First-principles data

Calculations on 1/6[11-2](111) slip in SiC (carborundum) in F-43m (glide set, hole-doped to 10×10²⁰ h⁺/cm³) with LDA on r2SCAN geometries (remark: not checked against measurements) yield a γus (normal relaxation only) of 2526 mJ/m² and a generalized stacking fault energy (GSFE) at the end of the slip path, relaxed only normal to the fault plane of -9.8 mJ/m².

Calculations on slip by 1/3[1-100] on (0001) in CdS in P63mc (in the glide set) with PBEsol on r2SCAN geometries (remark: not checked against measurements) yield a γus (normal relaxation only) of 640 mJ/m² and a generalized stacking fault energy (GSFE) at the end of the slip path, relaxed only normal to the fault plane of 11.7 mJ/m².

With PBEsol on r2SCAN geometries, we obtain for 1/2[1-10](111) slip in GaAs (gallium monoarsenide) in F-43m (shuffle-type slip, 10×10²⁰ h⁺/cm³ of free carriers) (remark: not checked against measurements) an unstable stacking energy, atoms relaxed laterally as well as along the fault normal of 1022 mJ/m².

With HSE06 on r2SCAN geometries, we obtain for slip by 1/2[1-10] on (111) in ZnTe in F-43m (in the shuffle set, under 3% compressive strain along the plane's normal, counting the work against that constant stress) (remark: not checked against measurements) a γus (normal relaxation only) of 758 mJ/m².

With r2SCAN, we obtain for 1/3[-12-10](10-10) slip in Ru (elemental ruthenium) in P6_3/mmc (2% biaxial tensile strain in the plane) (remark: not checked against measurements) a γus (normal relaxation only) of 1305 mJ/m², a position of the unstable stacking fault as a fraction of the slip vector (normal relaxation only) of 0.45 and an ideal shear strength (atoms relaxed only normal to the slip plane) of 18.33 GPa.

With PBEsol on r2SCAN geometries, we obtain for 1/3[1-100](0001) slip in Y (yttrium) in P6_3/mmc (remark: not checked against measurements) a γus (normal relaxation only) of 165 mJ/m² and a generalized stacking fault energy (GSFE) at the end of the slip path, relaxed only normal to the fault plane of 61.6 mJ/m².

With LDA on r2SCAN geometries, we obtain for 1/3[-12-10](10-10) slip in ZnS (zinc monosulfide) in P6_3mc (slip plane in the smaller of the interplanar spacings, 1.10 Å) (remark: not checked against measurements) a γus (normal relaxation only) of 1354 mJ/m².

Calculations on slip by 1/2[1-10] on (111) in GaP in F-43m (in the shuffle set, with 10×10²⁰ free holes per cm³) with LDA on r2SCAN geometries (remark: not checked against measurements) yield a γus (normal relaxation only) of 1388 mJ/m².

With r2SCAN, we obtain for 1/3[-12-10](10-10) slip in InN (indium mononitride) in P6_3mc (p-type with p = 2×10²⁰ /cm³, glide between planes spaced 2.05 Å) (remark: not checked against measurements) a γus (normal relaxation only) of 1497 mJ/m², a position of the unstable stacking fault as a fraction of the slip vector (normal relaxation only) of 0.5 and an ideal shear strength (atoms relaxed only normal to the slip plane) of 13.87 GPa.

Calculations on slip by 1/2[1-10] on (111) in InAs in F-43m (in the shuffle set, under 2% tensile biaxial strain in the plane) with PBEsol on r2SCAN geometries (remark: not checked against measurements) yield an unstable stacking energy, atoms relaxed laterally as well as along the fault normal of 703 mJ/m².

With PBEsol on r2SCAN geometries, we obtain for 1/6[11-2](111) slip in BP (boron monophosphide) in F-43m (glide-set slip next to an existing ISF, twinning path) (remark: not checked against measurements) a γ_usf above the defect-free crystal, relaxed only along the plane normal of 2786 mJ/m² and a GSFE at full slip relative to the perfect crystal, out-of-plane relaxation only of 6.2 mJ/m².

With r2SCAN, we obtain for 1/2[1-10](111) slip in intermetallic Pt3Ti in Pm-3m (slip between atomic layers separated by 2.26 Å) (remark: not checked against measurements) a γus (normal relaxation only) of 774 mJ/m², a position of the unstable stacking fault as a fraction of the slip vector (normal relaxation only) of 0.54, an ideal shear strength (atoms relaxed only normal to the slip plane) of 10.27 GPa and a generalized stacking fault energy (GSFE) at the end of the slip path, relaxed only normal to the fault plane of 370 mJ/m².